Computed values

With rev-vdW-DF2, we obtain for PH3 adsorbed on the clean Rh(111) surface (adsorbed without dissociation, 1.01/nm²) (remark: the same calculation in r2SCAN+rVV10 missed its lab check; at best metastable, as a reacted form is lower in r2SCAN+rVV10) an adsorption energy (negative if bound) of -1.72 eV.
Calculations on MoF3(ads) on hex. MoSi2(10-11) (Si-term.) with RPBE//rev-vdW-DF2 (remark: the same calculation in rev-vdW-DF2 missed its lab check; the surface itself rearranges; a bond is so stretched that an adsorbate may be little more than its pieces; some starts fell apart, so it may be short-lived) yield an adsorption energy (negative if bound) of -2.58 eV and a formation energy (against Mo(s), HF(g) and H2(g)) of -1.63 eV.